Compound & Symmetry & Method & Atomic volume [Å^3/atom] \\
\hline
trigonal Mo3Ti2HfN6 & P3m1, #156 & r2SCAN meta-GGA & 10 \\